DFT results

P1 Pb2 S6 Sc1 (Fm-3m), external pressure of 4 GPa by vdW-DF2 -> cell volume per atom 23 A^3/atom